DFT-PBEsol predicts that the Sn_Si defect (site 6 of 7) in Si7C3Ge4 (space group P1) (on 1 of 14 sublattice sites) has a substitution energy of 0.58 eV. DFT (LDA) gives the As_Se defect (site 2 of 3) in ZrPt2S3Se3 (space group P3m1) (on 1 of 12 sublattice sites) (remark: doubtful: it includes the strain energy of another functional's geometry) a substitution energy of 0.28 eV. vdW-DF3-opt2 gives As substituting for Ge in InGeO3 (space group P-31m) (1 in 6) a substitution energy of 1.89 eV. DFT-PBEsol gives Ba substituting for K in RbK2I3 (space group Immm) (1 in 10) (remark: doubtful: it relaxed to a cell whose proportions differ from the given one's by over 8%) a substitution energy of 0.74 eV. DFT (r2SCAN) predicts that In substituting for Sn (5-fold site) in ZrSnS3Se (space group P1) (1 in 4) (remark: doubtful: it includes the strain energy of another functional's geometry) has a substitution energy of 0.31 eV. TM predicts that the In_Si defect in Fe5Al2Si (space group Fmmm) (on 1 of 4 sublattice sites) (remark: doubtful: it includes the strain energy of another functional's geometry) has a substitution energy of 3.52 eV. DFT (r2SCAN) predicts that the Na_Hf defect in HfTi3C3N (space group R3m) (on 1 of 4 sublattice sites) has a substitution energy of 4.96 eV. r2SCAN+SOC predicts that Si substituting for In (site 2 of 2) in Ti12AgIn3 (space group P4/mmm) (1 in 6) (remark: doubtful: it includes the strain energy of another functional's geometry) has a substitution energy of -1.11 eV. r2SCAN+rVV10 gives vanadium substituting for W in ordered W0.5Mo0.5Ni (space group P4/mmm) (on 1 of 8 sublattice sites) a substitution energy of -0.69 eV. hybrid DFT (HSE06) predicts that Cu substituting for Pd (next to 8 Ag and 4 Pd) in Pd4Ag5 (space group C2/m) (1 in 16) (remark: doubtful: it includes the strain energy of another functional's geometry) has a substitution energy of 0.16 eV. DFT (LDA) gives the P_Ge defect (site 2 of 5) in Sn2Ge5 (space group P-1) (on 1 of 20 sublattice sites) (remark: doubtful) a substitution energy of 0.42 eV. DFT (r2SCAN) gives the Co_Ru defect in SrRu2GeP (space group I4mm) (on 1 of 10 sublattice sites) a substitution energy of 0.54 eV.